Computed values

Within transition-state theory on ωB97M-V//r2SCAN+rVV10, the etch step (*O)SiF3 + HCl(g) → *OH + SiClF3(g) (HCl breaking the last Si-O back bond; once the site has reacted with 1 HF) on amorphous SiO2 with a surface OH concentration of 4.1 × 10¹⁴ cm⁻² (at a site where one Si atom starts bonded to F at 1.56, F at 1.57, F at 1.57, O at 1.59 Å, 1.45 nm² cell) (remark: r2SCAN+rVV10 missed its lab check on barriers; one patch of a glass that a learned potential made; one site of one small amorphous model; the surface is metastable, as it has a lower form) is found to have a log10 of the rate of crossing the barrier in s⁻¹ (from the gas at 1 Torr, per free site, 25 °C) of -17.1, a log10 of the rate of crossing the barrier in s⁻¹ (from the gas at 1 Torr, per free site, 250 °C) of -8.9, a log10 of the rate of crossing the barrier in s⁻¹ (from the gas at 1 Torr, per free site, 600 °C) of -4.5, a log10 of the rate constant of crossing the barrier in s⁻¹ (from the adsorbed state, 25 °C) of -11.1 and a log10 of the rate constant of crossing the barrier in s⁻¹ (from the adsorbed state, 250 °C) of -1.3. Fe at the Ti position (Fe_Ti) in anatase TiO2 (I41/amd) (charge 0, spin 2, about D2d symmetry, nucleus: O with 3 Ti at 1.88 to 2.01 Å, 4.27 Å from the atom with the most spin, mean of 4 alike) was studied in r2SCAN on HSE06 geometries (remark: in a test radical the isotropic part was over 25% off the all-electron value), where its isotropic ¹⁷O hyperfine coupling a equals -0.13 MHz and its axial ¹⁷O hyperfine coupling b (A∥ = a + 2b) equals -0.27 MHz. Within LAK on r2SCAN geometries, an O atom (bonded to 1 Ga and 2 Zn; 3.27 Å from the defect) at interstitial H (charge +1; as a hydroxyl; nearest metals Zn at 2.4 Å, Ga at 2.5 Å, Zn at 2.6 Å, Zn at 2.8 Å and Zn at 2.9 Å) in non-crystalline In–Ga–Zn oxide with [In]:[Ga]:[Zn] = 1:3:6 (remark: such values missed their lab check; a learned potential made the glass) is found to have a quadrupole coupling C_Q of ¹⁷O of 5.08 MHz. Within DFT (PBEsol), Pca2₁ Hf0.5Zr0.5O2 with 3.12% Ta on cation sites and 1.56% N on anion sites (stress-free, one quasi-random Zr16Hf15TaO63N cell, single domain, axis 1 the long one and 3 along the polarization as counted from fluorite) (remark: not checked against measurements) is found to have an elastic constant C11 of 379 GPa, an elastic constant C22 of 390 GPa, an elastic constant C33 of 381 GPa, an elastic constant C23 of 130 GPa, an elastic constant C13 of 116 GPa and an elastic constant C12 of 148 GPa. Within HSE06 ΔSCF on r2SCAN geometries, Al on Ge's site in alpha-quartz GeO2 (P3121) (charge -1, atom: O with 1 Ge at 1.71 Å and 1 Al at 1.75 Å, 1.8 Å from the defect) (remark: such values missed their lab check) is found to have a core-level O 1s binding-energy shift (relative to the perfect crystal) of -1.72 eV. Within r2SCAN+rVV10, a free-standing wurtzite (P6_3mc) ZnO(0001) slab with 3 cation layers (2×2 cell, with 2 × (F⁻ added on the positive face and H⁺ added on the negative face) per 36 Å² cell) (remark: not checked against measurements) is found to have a mean cation Bader charge in cation layer 1 (counted from the polarization's positive face) of 1.32 e, a mean cation Bader charge in cation layer 2 (counted from the polarization's positive face) of 1.27 e and a mean cation Bader charge in cation layer 3 (counted from the polarization's positive face) of 1.26 e. a free-standing wurtzite (P6_3mc) AlN(10-10) slab with 7 cation layers (bare) was studied in LDA on r2SCAN+rVV10 geometries (remark: not checked against measurements), where its surface energy (mean of both faces) equals 2.46 J/m2, its energy relative to the bulk wurtzite (P63mc) phase equals 338.7 meV per cation and its magnitude of the difference between its faces' vacuum levels equals 0.00 eV. the aqueous cleavage of the Si-C bond of SiF3-CH3 (a cluster model of a low-k organosilicate) by acid hydrolysis with H3O⁺ (3 further explicit waters, etchant at 1 mol/L, associative path) was studied in ωB97M-V/C-PCM//B3LYP-D4 (remark: this method missed its lab check; probably too high, as the hydronium must stay beside the bond), where its Gibbs energy of the reactant complex relative to the separated reactants (25 °C) equals 42.5 kJ/mol, its Gibbs energy of the first transition state relative to the separated reactants (Si-O forms and H transfer, 25 °C) equals 127.2 kJ/mol, its Gibbs energy of the first intermediate relative to the separated reactants (adduct, 25 °C) equals 103.0 kJ/mol, its Gibbs energy of the second transition state relative to the separated reactants (Si-O forms and H transfer, 25 °C) equals 145.9 kJ/mol, its Gibbs energy of the second intermediate relative to the separated reactants (adduct, 25 °C) equals 115.4 kJ/mol and its Gibbs energy of the third intermediate relative to the separated reactants (adduct, 25 °C) equals 79.3 kJ/mol. Within ωB97M-V/SMD//B3LYP-D4 with 12 explicit outer waters, the complexation equilibrium [Co(H2O)6]²⁺ + C2H3N4⁻ ⇌ [Co(C2H3N4)(H2O)5]⁺ + H2O in water (ligand, in any protonation state: 3-amino-1,2,4-triazole) (remark: this method missed its lab check; the method's mean absolute error on like measurements is 1.8 log units) is found to have a log10 of the binding constant at 25 °C of 8.2 and a standard Gibbs energy of reaction at 25 °C of -46.6 kJ/mol. Within LC-ωPBE-D3(BJ)/SMD//B3LYP-D4, the aqueous cleavage of the Si-N bond of Si(NH2)3-N(CH3)SiH3 (a cluster model of SiCN) by water (helped by H3PO4) (3 further explicit waters, etchant at 1 mol/L, associative path) (remark: this method missed its lab check) is found to have a Gibbs energy of the fourth transition state relative to the separated reactants (Si-O forms, 25 °C) of -25.1 kJ/mol, a Gibbs energy of the fourth intermediate relative to the separated reactants (adduct, 25 °C) of -61.2 kJ/mol, a Gibbs energy of the fifth intermediate relative to the separated reactants (adduct, 25 °C) of -112.9 kJ/mol, a Gibbs energy of the sixth transition state relative to the separated reactants (Si-O breaks, 25 °C) of -34.6 kJ/mol, a Gibbs energy of the sixth intermediate relative to the separated reactants (adduct, 25 °C) of -51.5 kJ/mol and a Gibbs energy of the seventh intermediate relative to the separated reactants (adduct, 25 °C) of -68.2 kJ/mol. Within r2SCAN-D4//ωB97X-D3(BJ), the dissociation of WOBr2 into WBr2 and O in the gas phase (remark: not checked against measurements; a ground state's spin is unsure) is found to have a bond dissociation energy at 0 K of 7.83 eV. Within HSE06+rVV10 on r2SCAN+rVV10 geometries, Na adatom on suspended graphene with a 5-7 tilt grain boundary (misorientation angle 21.8°) (remark: the same calculation in r2SCAN+rVV10 missed its lab check) is found to have a binding energy (at its deepest site, against the free atom, positive if bound) of 1.34 eV, an energy relative to the free atom (at the transition state for passing through) of 9.12 eV, an energy relative to an adatom on the pristine sheet (at its deepest site) of -0.55 eV and an energy relative to an adatom on the pristine sheet (at the transition state for passing through) of 9.92 eV. Within r2SCAN+rVV10, the reaction Ru(EtCp)2 → C14H17Ru* + H* (by C-H scission, and then H2O leaves to the gas; Ru(EtCp)2 = bis(ethylcyclopentadienyl)ruthenium) at a full inhibitor layer of acetylacetone (enol) (bound by Hacac + OH* → C5H7O2* + H2O; 2.8 per nm²), less one molecule per cell, on Cu2O(100) with 5.6 bridging OH per nm² (a model of copper's native oxide) (1.43 nm² cell) (remark: not checked against measurements) is found to have a transition-state energy (relative to the separated reactants) of 0.65 eV, an activation barrier (from the adsorbed state) of 1.57 eV, a shift of the transition-state energy by the inhibitor (inhibited less uninhibited surface, each at its best site) of 0.13 eV, a reaction energy (from the separated reactants to the adsorbed products) of -0.51 eV and a reaction energy (from the separated reactants to the separated products) of -0.14 eV. Within harmonic transition-state theory on optB88-vdW//rev-vdW-DF2, H* + Ta(CH3O)5* → CH3OH* + Ta(CH3O)4* on Si-terminated TaSi2(10-12) (remark: the same calculation in rev-vdW-DF2 missed its lab check on barriers; the saddle is only one stage's, and another may be higher; DFT didn't follow the whole path) is found to have a log10 of the forward rate constant in s⁻¹ (200 °C, per site at unit coverages) of -4.1, a log10 of the forward rate constant in s⁻¹ (300 °C, per site at unit coverages) of -1.2, a log10 of the forward rate constant in s⁻¹ (400 °C, per site at unit coverages) of 0.9 and a log10 of the backward rate constant in s⁻¹ (300 °C, per site at unit coverages) of -0.1. the gas-phase dissociative electron attachment e⁻ + Co(MeCp)H → CoH⁻ + MeCp was studied in PBE0-D3(BJ)//ωB97X-D3(BJ) (remark: not checked against measurements; a ground state's spin is unsure), where its thermochemical threshold energy at 0 K equals 2.53 eV. oxygen vacancy in low-density amorphous InGaZnO4 (5.24 g/cm³) was studied in DD-PBE0 (remark: a learned potential made the glass; not checked against measurements), where its standard deviation over sites of the lowest single-hop barrier (charge +2, the vacancy moves) equals 0.30 eV.